{"formula": "amorphous Hf73Zr22Ta5 oxide", "xc": "r²SCAN+rVV10", "remark": "a learned potential made the glass", "density (d) [g/cc]": 8.531, "modulus of elasticity in tension [GPa]": 140.495, "average coordination number of the cations": 6.429, "average bond distance [Å]": 2.105, "formation energy [eV/atom]": -3.675}
{"formula": "melt-quenched amorphous tantalum yttrium hafnium zirconium oxide (Y/(Ta+Y+Hf+Zr) = 0.27, Hf/(Ta+Y+Hf+Zr) = 0.07, Zr/(Ta+Y+Hf+Zr) = 0.07)", "xc": "r²SCAN+rVV10", "remark": "a learned potential made the glass", "density (d) [g/cc]": 7.473, "modulus of elasticity in tension [GPa]": 109.490, "average coordination number of the cations": 6.300, "average bond distance [Å]": 2.111, "formation energy [eV/atom]": -3.347}
{"formula": "melt-quenched amorphous indium magnesium oxide (Mg/(In+Mg) = 0.08)", "xc": "r²SCAN+rVV10", "remark": "a learned potential made the glass", "density (d) [g/cc]": 6.711, "modulus of elasticity in tension [GPa]": 115.047, "average coordination number of the cations": 5.560, "average bond distance [Å]": 2.153, "formation energy [eV/atom]": -1.854}
{"formula": "amorphous Zn74Al18In8 oxide", "xc": "r²SCAN+rVV10", "remark": "a learned potential made the glass", "density (d) [g/cc]": 5.115, "modulus of elasticity in tension [GPa]": 97.090, "average coordination number of the cations": 4.234, "average bond distance [Å]": 1.964, "formation energy [eV/atom]": -1.903}